First-principles data

[RPBE] diamond-cubic Ge in Fd-3m, substitutional carbon dopant next to a substitutional sulfur dopant, trigonal C_3v center with net charge +1, cell parameters taken from experiment: average C–Ge bond length (3 bonds of the defect C, 64-site supercell, single k-point) = 1.973 Å, average S–Ge bond length (3 bonds of the defect S, 64-site supercell, single k-point) = 2.410 Å